Calculated properties

Within r2SCAN+U, O24VZr11 in P1 is found to have a volume per atom of 11.7 Å³ per atom.
O5Tl2Zr in Pnma was studied in DFT (r2SCAN), where its shear elastic modulus equals 42 GPa and its Young's modulus equals 113 GPa.
Within r2SCAN+U, FeMg4Mn2NiO8 in I4/mmm is found to have a formation enthalpy of -2.32 eV/atom.
Within DFT (r2SCAN), ScTi2B6 in R-3m is found to have a bulk modulus of 237 GPa.
Within hybrid DFT (HSE06), HoO14Ti4Y3 in C2/c (remark: 4f levels left out) is found to have a calculated band-gap energy of 4.49 eV.
AgBiCdY5 in Fmmm was studied in DFT (r2SCAN), where its shear elastic modulus equals 30 GPa and its Young's modulus equals 78 GPa.
GeHf in Fm-3m (compare: mixture) was studied in DFT (LDA), where its V0 (LDA) equals 18.80 Å³ per atom and its E_f (LDA) equals -0.673 eV/atom.
Within HSE06+D3, AsRb2Se2 in C2/m is found to have a calculated band-gap energy of 2.05 eV.
Within a learned potential (on structures that it relaxed and DFT didn't), scheelite GeO4Zr (ion: O, by: vacancy, directions: 1) is found to have an O vacancy migration barrier along the lowest-energy path (machine-learning potential) of 1.39 eV.
N36PdTi35 in P4/mmm was studied in DFT (r2SCAN), where its ρ equals 5.53 g/cm^3, its E_coh equals 6.59 eV/atom and its DOS at the Fermi level equals 0.387 per eV per atom.
Ba2NbSi2 in Ibam was studied in r2SCAN+rVV10, where its net spin moment equals 0.00 Bohr magnetons per atom.
Within DFT (r2SCAN), amblygonite (AlFLiO4P) is found to have a calculated band-gap energy of 6.97 eV.
Within G0W0@r2SCAN (with r2SCAN's spin-orbit coupling added), Ca3GeSe2S2 in Cmc21 is found to have a calculated G0W0+SOC direct band gap of 1.93 eV and a calculated difference between the direct and fundamental band gaps (G0W0+SOC) of 0.00 eV.
Within r2SCAN+U, Bi2Ni6O9 in P-3 is found to have a formation enthalpy of -1.15 eV/atom.
A neutral O vacancy in BiAl(BO3)2 in R-3c was studied in DFT (r2SCAN), where its ΔM_tot per vacancy equals 0.00 Bohr magnetons.
Within DFT (r2SCAN), a Hf5Pd3(104) slab in P4/mmm is found to have a surface energy per unit area of 1.69 J/m2.